Within r²SCAN+U+rVV10, trigonal KYVBr6 in P-31c is found to have a conduction-band effective mass parallel to the ab plane of 7.5 m₀ and an electron effective mass along c of 17 m₀. Within r²SCAN, tetragonal La2Ni3CuGa4 in P-4m2 is found to have a N(EF) of 0.73 per eV per atom. Within r²SCAN, cubic Sc2PtAg in Fm-3m is found to have a Sc 3d electron count per atom (filled states) of 1.8, a scandium 3d band centre (filled states only, Fermi level at zero) of -2.38 eV, a Pt 5d electron count per atom (filled states) of 9.0, a platinum 5d band centre (filled states only, Fermi level at zero) of -3.68 eV, an Ag 4d electron count per atom (filled states) of 9.7 and a silver 4d band centre (filled states only, Fermi level at zero) of -5.64 eV. monoclinic Ni(VO)2(PO4)2 in P2_1/c was studied in r²SCAN+U, where its nickel electric field gradient (Vzz) equals -1.78 ×10²¹ V/m², its asymmetry parameter of the electric field gradient at Ni equals 0.27, its Ni NQCC (absolute value) equals 6.97 MHz, its position of the highest-frequency peak in the nickel NQR spectrum equals 3.53 MHz, its vanadium electric field gradient (Vzz) equals 7.57 ×10²¹ V/m² and its asymmetry parameter of the electric field gradient at V equals 0.16. Within r²SCAN+rVV10, CuSiO3 in Pmma is found to have a modulus of rigidity (G) of 30.1 GPa, a modulus of elasticity of 77.7 GPa, a Poisson's ratio of 0.29, a density ρ of 4.14 g/cc, a modulus of hydrostatic compression of 47.3 GPa and an elastic anisotropy index Aᵁ of 11. Within r²SCAN, AlCr2VS6 in R3 is found to have a saturation magnetic polarisation Js of 0.54 T. rhombohedral CoNiRhIr in R3m was studied in r²SCAN, where its Co 3d electron count per atom (filled states) equals 7.7, its cobalt 3d band centre (filled states only, Fermi level at zero) equals -2.95 eV, its Ni 3d electron count per atom (filled states) equals 8.7, its nickel 3d band centre (filled states only, Fermi level at zero) equals -2.36 eV, its Rh 4d electron count per atom (filled states) equals 8.2 and its rhodium 4d band centre (filled states only, Fermi level at zero) equals -3.13 eV. Within r²SCAN, SrPt2Au3 in P6/mmm is found to have a CIE L* of 77, an a* value of 0.00, a yellowness (b*) of 2 and a C* (CIELAB color) of 2. Within r²SCAN, CaV2O6 in C2/m is found to have a V NQCC (absolute value) of 5.76 MHz and a position of the highest-frequency peak in the vanadium NQR spectrum of 1.14 MHz. rhombohedral PaTi6Sn4 in R-3m was studied in r²SCAN, where its saturation magnetic polarisation Js equals 0.23 T and its spin polarization at the Fermi level equals -35 %. Ba2BiSb2 in Immm was studied in r²SCAN+rVV10, where its first-neighbor distance r(Sb–Sb) equals 3.08 Å, its shortest Bi–Sb distance equals 3.30 Å and its shortest Ba–Sb distance equals 3.60 Å. orthorhombic YPd6Cu6 in Immm was studied in r²SCAN, where its ρλ product along the least favorable axis equals 18.3 ×10⁻¹⁶ Ω m².